Y2AuS [Cmcm] was studied in DFT (r2SCAN), where its minimum Y–S interatomic distance equals 2.74 Å and its minimum Y–Au interatomic distance equals 2.90 Å. Within DFT (r2SCAN), IrLa4Ru [C2/c] is found to have a σ_abs/V for a small spherical nanoparticle in water at λ = 400–700 nm of 17 μm²/μm³ and a σ_abs/V for a small spherical nanoparticle in water at λ = 700–1350 nm of 5.9 μm²/μm³. Within DFT (r2SCAN), AuMnZr6 [I4/mmm] is found to have a V/N of 21.2 A^3/atom. Within DFT (r2SCAN), CsNaPtF6 [P312] is found to have a me* of 16.00 m_0. Within DFT (r2SCAN), Ca8Ga2Zn [C2/m] is found to have a Vzz(Zn) of 1.77 ×10²¹ V/m², an electric field gradient asymmetry η at the zinc nucleus of 0.76, a modulus of the zinc nuclear quadrupole coupling e²Qq/h of 5.23 MHz, a Zn NQR frequency ν_NQR (highest line) of 1.44 MHz, a Vzz(Ga) of -4.30 ×10²¹ V/m² and an electric field gradient asymmetry η at the gallium nucleus of 0.75. Within r2SCAN+U+rVV10, Cl6Na2W [P21/c] is found to have a magnetic moment of 0.00 μ_B/atom. Within DFT (r2SCAN), InO6SbTi [P-31c] is found to have an electron density-of-states effective mass of 0.83 m_0, a conduction-band effective DOS at room temperature of 1.9e+19 cm⁻³, an energy difference between the first and second conduction bands of 0.00 eV, a mh* of 5.1 m_0, a density of states effective mass of holes of 20 m_0 and a Nv at room temperature of 2.3e+21 cm⁻³. ZrRh2Pt8 [C2/m] was studied in DFT (r2SCAN), where its N(EF) equals 1.03 per eV per atom. The Mössbauer signal from 197Au nuclei in AgAuScY [F-43m] was studied in DFT (r2SCAN), where its electric quadrupole splitting at the gold nucleus equals 0.00 mm/s. Within DFT (r2SCAN), B6Ti2Zr [P6/mmm] is found to have a N(EF) of 0.11 per eV per atom. NiSe5 [Cmmm] was studied in hybrid DFT (HSE06), where its largest sphere-integrated Ni moment magnitude equals 1.20 μ_B. Within DFT (r2SCAN), LaRu4P4 [P4/mmm] is found to have a shortest P–P distance of 2.24 Å, a minimum Ru–P interatomic distance of 2.29 Å and a minimum La–P interatomic distance of 3.28 Å.